a-HfO₂ with a surface OH coverage of 6.7 per nm², reaction O-H* + acetone → O-(acetone·H)*, 1.19 nm² surface unit cell / optB88-vdW//r2SCAN+rVV10 (remark: r2SCAN+rVV10 missed its lab check on barriers; a lower path may exist; one patch of a glass that a learned potential made) / activation barrier from the adsorbed state 0.99 eV / transition-state energy referenced to the reactants at infinite separation -0.09 eV
Si(100)-(2×1), with one Cl on each dimer atom, reaction Hf(NEtMe)4 → Hf(NEtMe)3* + NEtMe* (opening one of the surface's Si-Si bonds; Hf(NEtMe)4 = tetrakis(ethylmethylamido)hafnium), 1.18 nm² cell / r2SCAN+rVV10 (remark: this method missed its lab check on barriers; a higher saddle may lie on the way; a lower path may exist; an electron probably moves on adsorption; crowded by its periodic images) / activation barrier from the adsorbed state 3.21 eV